First-principles data

We ran r2SCAN ΔSCF on r2SCAN+rVV10 geometries on a Hf atom (in Cl2Hf; bonded to 2 Cl, and to 4 O of the surface) of the adsorbed product of the step O-H* + O-HfCl3* → (O)2HfCl2* + HCl (earlier: HfCl4 binds at O-H and loses Cl as HCl) on surface-hydroxylated (0001) α-Al$_{2}$O$_{3}$ (areal density of bridging OH = 15.3 nm⁻²) (surface coverage 0.73 nm⁻²) (remark: not checked against measurements; the product may have lower forms; less sure for a transition metal in a compound) and found that its E$_{B}$(Hf 4f7/2) − E$_{B}$(Hf 4f7/2 of Hf bonded to 4 Cl in gas-phase HfCl$_{4}$) is -3.72 eV, its Hf 4f7/2 binding-energy shift excluding final-state relaxation, relative to Hf coordinated to 4 Cl in gaseous HfCl$_{4}$ is -2.90 eV and its Hf 4f7/2 core-level shift minus its initial-state part, relative to Hf bonded to 4 Cl in gas-phase HfCl$_{4}$ is -0.82 eV.
When an O atom (neighbours Ga at 1.83 Å (which has 4 O), Ga at 1.97 Å (5 O), In at 2.11 Å (4 O); 5.81 Å from the defect) at an O vacancy holding one H (charge 0; as H on metal; the missing O was bonded to 3 Ga; nearest metals Ga at 1.8 Å, Ga at 1.8 Å, Ga at 2.4 Å, Ga at 3.4 Å and Ga at 3.5 Å) in amorphous oxide of In and Ga in the atomic ratio 1:5 is calculated with r2SCAN meta-GGA (remark: a learned potential made the glass; this form is never the stable one in HSE06), the spin-up minus spin-down s-electron count in the atomic PAW sphere is 0.006 electrons and the p-projected spin density integrated over the atomic PAW sphere is 0.068 electrons.
When the reaction CoCp2(g) + 13/4 Al(C2H5)3(g) → CoAl(s) + 9/4 Al(C2H5)2Cp(g) + 11/8 C2H4(g) + 13/4 C2H6(g) is calculated with r2SCAN+rVV10//rev-vdW-DF2 (remark: this method missed its lab check, putting depositions too far uphill), the reaction energy (electronic) is -2.80 eV, the reaction free energy at 200 °C with each gas at 1 bar is -4.07 eV, the reaction free energy at 300 °C with each gas at 1 bar is -4.34 eV and the reaction free energy at 400 °C with each gas at 1 bar is -4.59 eV.
We ran r2SCAN+rVV10 on t-phase (P42/nmc) HfO$_{2}$ with Zr dopants on 25% of cation sites filling adjacent cation planes in turn, planes normal to b in the polar phase (σ = 0, Hf$_{24}$Zr$_{8}$O$_{64}$ supercell) and found that its theoretical density is 9.461 g cm⁻³ and its effective polar phonon frequency ω$_{eff}$ is 161 cm-1.
When the gas-phase dissociation Rh(EtCp)(C2H4)2 → Rh(EtCp)(C2H4) + C2H4 is calculated with ωB97M-V//ωB97X-D3(BJ) (remark: not checked against measurements), the bond cleavage energy at 0 K is 1.57 eV.
We ran scalar-relativistic r2SCAN on the N–Os pair (neutral atoms, isolated) (state: lowest found, energy reference: free atoms) (remark: not checked against measurements) and found that its interaction energy at a separation of 0.5 Å is 794.7 eV, its interaction energy at a separation of 0.6 Å is 435.9 eV and its interaction energy at a separation of 0.7 Å is 240.9 eV.
When gaseous Mo(NtBu)Br (name: bromo(tert-butylimido)molybdenum) is calculated with ωB97X-D3(BJ), the ZPE is 3.479 eV.
When an O atom (bonded to 2 In, 1 Ga and 1 Zn; to 1 In, 1 Ga and 1 Zn without the defect; 3.41 Å from the defect) at an O vacancy (charge 0; the missing O was bonded to 2 Ga and 1 Zn; nearest metals Zn at 1.4 Å, Ga at 1.7 Å, Ga at 2.8 Å, Ga at 3.6 Å and In at 3.7 Å) in amorphous InGaZnO4 of low density (5.24 g/cm³) is calculated with HSE06 on r2SCAN geometries (remark: such values missed their lab check; a learned potential made the glass), the oxygen-17 quadrupolar coupling C_Q is 2.12 MHz.
When slip by 1/3[-12-10] on (10-10) in ZnO in P63mc (between atomic planes 1.87 Å apart) is calculated with r2SCAN meta-GGA (remark: not checked against measurements), the unstable stacking energy, atoms relaxed only perpendicular to the fault plane is 1151 mJ/m², the normalised shear displacement at the peak of the γ-line, out-of-plane relaxation only is 0.5 and the ideal shear strength (atoms relaxed only normal to the slip plane) is 12.05 GPa.
We ran r2SCAN+rVV10//rev-vdW-DF2 on adsorbed SiCl$_{2}$F$_{2}$ on the Si-terminated (011) facet of PtSi (axes chosen so that b < a < c) (remark: the same calculation in rev-vdW-DF2 missed its lab check on binding energies) and found that its free energy of adsorption with harmonic vibrational contributions at 200 °C and 10 Pa is 0.82 eV, its free energy of adsorption with harmonic vibrational contributions at 300 °C and 10 Pa is 1.06 eV and its free energy of adsorption with harmonic vibrational contributions at 400 °C and 10 Pa is 1.29 eV.
We ran DFT (PBEsol) on the band of the bend of OH bonded to Si (the 2nd highest in wavenumber of 3 such; one mode per cell) at the reacting site after the step O-H* + Mo(NtBu)2(NMe2)2 → O-Mo(NtBu)2(NMe2)* + HNMe2 on α-cristobalite SiO$_{2}$(101) with a single-silanol density of 4.9 nm⁻² (1.6 nm² surface cell) (remark: not checked against measurements; the product may have lower forms; rough, from few k-points) and found that its integrated IR absorption intensity per cell, summed over both in-plane polarisations is 62 km/mol.
When a C atom (bonded to 3 H and Al, and to Rh of the surface; one of 2 alike) of intact adsorbed AlHMe2 on bare Rh(111) slab (surface coverage 1.01 nm⁻²) is calculated with PBEsol ΔSCF on r2SCAN+rVV10 geometries (remark: not checked against measurements; at best metastable, as a reacted form is lower), the core-level C 1s binding-energy shift (relative to C bonded to 3 H and Al in gaseous AlHMe2, after adding the adsorbate-free surface's work function) is -0.77 eV.